Calculated properties

According to DFT (r2SCAN), an O atom (bonded to 1 In, 1 Ga and 1 Zn; 3.26 Å from the defect) at an O vacancy (charge +2; the missing O was bonded to 2 In, 1 Ga and 1 Zn; nearest metals Ga at 2.1 Å, In at 2.4 Å, Zn at 2.6 Å, In at 2.8 Å and Zn at 3.2 Å) in amorphous InGaZnO4 (remark: such values missed their lab check; a learned potential made the glass; includes a lasting rearrangement of the glass) has a ¹⁷O quadrupole coupling constant (C_Q) of 5.48 MHz and a quadrupole asymmetry parameter η of 0.45.